1. CoScO₃(1 2 1) surface (Pnma), slab: large: the study of adsorption in HSE06+D4 (starting from r²SCAN's structures) ΔE_ads(CO) at the HSE06-D4 level -1.70 eV
2. La₄Pd₂ThTe₈(1 0 0) surface (I4̄), slab: large: the study of adsorption in HSE06+D4 (starting from r²SCAN+rVV10's structures) ΔE_ads(CO) at the HSE06-D4 level -0.90 eV